Computed values

bismuth(III) sulfide (Bi2S3) (space group Pccn) / CAM-B3LYP / computed lowest direct band-gap energy E_dir 5.060 eV [experimental value: Bi2S3 (Pnma): smallest direct gap = 1.7 eV (electrodeposited film)]
MgZnSiO4 (space group Cm) / GGA-PBEsol / computed lowest direct band-gap energy E_dir 2.593 eV